DFT results

With r²SCAN+rVV10, we obtain for the reaction O-H* + Co(MeCp)2 → O-Co(MeCp)* + MeCpH (first ligand exchange) on α-cristobalite SiO2(101) terminated by 4.9 non-geminal single silanol groups per nm² (lateral cell area of 1.63 nm²) (remark: this method missed its lab check on barriers; a spin crossing wasn't calculated) an activation barrier from the adsorbed state of 1.06 eV, an E_TS relative to separated reactants of 0.23 eV and a reverse barrier height with respect to an intermediate of 0.17 eV.